DFT results

Within r2SCAN meta-GGA, KRhAs (space group P4/nmm) is found to have a phonon-limited resistivity at 300 K along the most conductive direction (r2SCAN) of 27.72 μΩ-cm, a resistivity anisotropy ρ_max/ρ_min (r2SCAN) of 13.53, a phonon contribution to the resistivity at 77 K (Ziman formula, r2SCAN meta-GGA) of 6.88 μΩ-cm, a r2SCAN relative temperature coefficient of the electron-phonon resistivity, d(ln ρ)/dT, at 300 K of 0.36 % per K, an electron transport lifetime τ_tr at 300 K (Drude model, r2SCAN) of 14.5 fs and an intraband plasma energy at the r2SCAN level of 2.90 eV.